Computed values

Crystal; Symmetry; Case; Method; Remark; Mean electron effective mass [electron masses]; measured
K2NaAlF6; Fm-3m; -; PBEsol; -; 0.53; -
tetragonal MgPbO2; #99; -; LDA; -; 0.38; -
trigonal Mg3Zn2CdS3Se3; #157; +2.4% uniaxial strain along [0001]; PBEsol+U; -; 0.16; -
orthorhombic ordered Sc0.8In0.2N; #71; +2.4% uniaxial strain along [001]; r²SCAN; -; 0.34; -
rutile SnO2; P42/mnm; +1.5% biaxial strain in the (110) plane, other dimensions held; PBEsol; -; 0.15; unstrained SnO2 (P42/mnm): electron mass 0.3 m_e (density-of-states)
orthorhombic BaSrZr2O6; #25; -1.5% biaxial strain in the (001) plane; PBEsol; -; 0.64; -
orthorhombic Ca2BiTaO6; #25; -; PBEsol; doubtful; 2.39; -
trigonal Cs2PtC2; #164; -; r²SCAN; -; 0.33; -
CsRbMnHgF6; P42/mmc; -; PBE+U; -; 0.52; -
SnMgSiGeN4; Cm; -1% biaxial strain in the (001) plane; r²SCAN; -; 0.59; -
tetragonal RbCuTiN2; #115; -; PBEsol; -; 0.42; -
monoclinic ScAlO3; #15; at 12 GPa; r²SCAN; doubtful; 2.37; -
rhombohedral MoSTe; #160; at 2 GPa; PBE+D3(BJ); doubtful: the gap is so narrow that the bands may be inverted; 0.54; -
cubic SiO2; #227; at 3 GPa; rev-vdW-DF2; -; 1.50; SiO2 (amorphous): electron mass 0.5 m_e (film, tunnelling effective mass, thermally grown thin oxide, Fowler-Nordheim tunnelling)
monoclinic In4GaAlP6; #8; +1.5% uniaxial strain along [100]; r²SCAN; -; 0.12; -
Ca2ZrTiO6; Fm-3m; on the lattice of Sr2ZrTiO6; LAK; -; 0.70; -